Calculated properties

Pb₄SnS₅ in R3̄m, No. 166, +2.25% shear strain between [11-20] and [1-100]
functional: SOGGA
strain energy per atom: 1.416 meV per atom
shear stress component: 0.809 GPa

Hf₂InP in P6₃/mmc, No. 194, +0.75% biaxial strain in the (0001) plane
functional: DFT (r2SCAN)
out-of-plane strain ε⊥ for the (0001) orientation: -0.748 %

ZrCrSi4C6 in Pmm2, -2% uniaxial strain along [001]
functional: SCAN
computed energy band gap: 0.00 eV

Ru₆Cd₅P in Immm, No. 71, at 20 GPa
functional: rev-vdW-DF2
total magnetic moment per atom: 0.00 μB/atom

C9H6FeO8 in P-1
functional: r²SCAN+D3(BJ)
lowest zone-center optical phonon frequency (negative if imaginary): 36.30 cm^-1

C₇BrF₄N in Pna2₁, No. 33, at 1 GPa
functional: r²SCAN+D3(BJ)+SOC
hole conductivity effective mass (directional harmonic mean): 2.381 m_e

PtSe₂O₈ in C2/m, No. 12, on the lattice of PtS2O8
functional: rev-vdW-DF2
Voigt–Reuss–Hill shear modulus: 13.25 GPa
polycrystalline Young's modulus (Hill): 35.27 GPa
ν_VRH: 0.331

Pb3Cd3SSe5 in P3m1
functional: DFT-PBEsol
atomic volume: 24.8 Å³/atom

iron digermanide in C2/m, No. 12
functional: DFT-PBEsol
bulk elastic modulus: 144 GPa

V₂Rh₂In in I4/mmm, No. 139
functional: DFT (r2SCAN)
D_calc: 9.506 g/cm^3
mean distance to the closest neighbouring atom: 2.611 Å
cell parameter a: 2.961 Å
cell parameter along the c axis: 16.84 Å
V-site bond length averaged over the 14 nearest neighbours: 2.771 Å

La2Co2PbGe3Si2 in Ima2
functional: DFT-PBEsol
near-Fermi-level density of states (DOS, window half-width ≈ 0.4 eV): 0.383 states/eV per atom
energy relative to the ordered C2 structure: -5.305 meV per atom

RbLi₂SbCl₆ in R3̄, No. 148
functional: WC
remark: doubtful: it includes the strain energy of another functional's geometry
formation energy: -1.54 eV atom⁻¹